Simulation summary

[DFT-HSE06] beta-silicon carbide, Cl substituting for C, 3C polytype, charge +2, spin 1/2, about Td symmetry, nucleus: Cl with 4 Si at 2.30 to 2.31 Å, part of the defect, 2.3 Å from the atom with the most spin (remark: the cell is far too small for this state; the isotropic part lacks core polarization; in a test radical the isotropic part was over 25% off the all-electron value): smallest-magnitude principal value of the ³⁵Cl hyperfine tensor = 98.5 MHz, ³⁵Cl HFC tensor principal component (intermediate in magnitude) = 98.5 MHz, chlorine-35 hyperfine interaction principal value of greatest magnitude = 98.5 MHz